Computed values

Within DD-PBE0, the O-site N dopant in amorphous InGaZnO (In/Ga/Zn = 1/4/1) (at an O site with original bond lengths of 1.82 and 1.83 Å (Ga–O) and 2.02 Å (Zn–O), EF at the CBM, relative to ½N2 and ½O2) (remark: a learned potential made the glass; not checked against measurements, and a related check on crystals missed; one site in one model; includes a lasting rearrangement of the glass) is found to have a formation energy (charge +1) of 6.15 eV.
Within RPBE//rev-vdW-DF2, CNH2 adsorbed on the Mo(110) surface (remark: the same calculation in rev-vdW-DF2 missed its lab check) is found to have a formation energy (against CH4(g), NH3(g) and H2(g)) of 1.17 eV.
the O-site F dopant in amorphous InGaZnO (In/Ga/Zn = 3/1/1) (at an O site with original bond lengths of 1.85 and 1.95 Å (Ga–O) and 2.16 Å (In–O), EF at the CBM, relative to ½F2 and ½O2) was studied in DD-PBE0 (remark: a learned potential made the glass; not checked against measurements; one site in one model), where its formation energy (charge +1) equals -1.74 eV and its formation energy (charge -1) equals 0.72 eV.
Within DFT-r2SCAN, a monovacancy at the hcp-Ru(10-12) surface (in a larger cell of 128 sites, ideal cut, lowest-energy termination) (remark: not checked against measurements; uses lower magnetic states in which it wasn't relaxed; may include the magnetism of the slab's underside) is found to have a formation energy (against the bulk) of 0.77 eV.
Within RPBE//rev-vdW-DF2, CH3CHC on Si-terminated HfSi(210) (b < c < a setting) (remark: the same calculation in rev-vdW-DF2 missed its lab check) is found to have a formation energy (against CH4(g) and H2(g)) of 3.48 eV.
Within DFT-HSE06, the O-site Cl dopant in amorphous InGaZnO (In/Ga/Zn = 5/1/6) (at an O site with original bond lengths of 1.90 and 1.93 Å (Zn–O) and 2.09 Å (In–O), EF at the CBM, relative to ½Cl2 and ½O2) (remark: a learned potential made the glass; not checked against measurements; one site in one model; includes a lasting rearrangement of the glass) is found to have a formation energy (charge +1) of 0.98 eV.
Within RPBE//rev-vdW-DF2, (CH3)3CNH adsorbed on Hf/N-terminated HfN(100) (remark: the same calculation in rev-vdW-DF2 missed its lab check; the program warned about an electronic state) is found to have a formation energy (against CH4(g), NH3(g) and H2(g)) of 2.79 eV.
Within optB88-vdW//rev-vdW-DF2, NH on the Mo/Si-terminated (110) surface of tetragonal MoSi2 (remark: the same calculation in rev-vdW-DF2 missed its lab check) is found to have a formation energy (against NH3(g) and H2(g)) of -0.93 eV.
Within HISS, a-InGaZnO4 (cooled at 270 K/ps) with interstitial O (site hosting a peroxide (O₂²⁻) unit at defect charge 0, one O lying 1.91 and 1.98 Å from two Zn, the other 1.91 Å from Ga and 2.16 Å from Zn, electron chemical potential at the CBM, ½O2 reference state) (remark: a learned potential made the glass; not checked against measurements, and a related check on crystals missed; one site in one model) is found to have a formation energy (charge 0) of 0.49 eV and a formation energy (charge -2) of -2.52 eV.
Within RPBE//rev-vdW-DF2, Mo(NH)(OH)Cl2 adsorbed on Mo/N-terminated β-Mo2N(001) (remark: the same calculation in rev-vdW-DF2 missed its lab check; the program warned about an electronic state) is found to have a formation energy (against Mo(s), HCl(g), NH3(g), H2O(g) and H2(g)) of -3.29 eV.
Within r²SCAN+rVV10//rev-vdW-DF2, HCO adsorbed on Cu(111) (remark: the same calculation in rev-vdW-DF2 missed its lab check) is found to have a formation energy (against CH4(g), H2O(g) and H2(g)) of 2.57 eV.
Within DFT-r2SCAN, the N_O defect in amorphous Ga2O3 (at an O site with original Ga–O bond lengths of 1.86, 1.86 and 1.91 Å, EF at the CBM, referenced to ½N2 and ½O2) (remark: a learned potential made the glass; not checked against measurements, and a related check on crystals missed; one site in one model; includes a lasting rearrangement of the glass) is found to have a formation energy (charge +1) of 5.32 eV.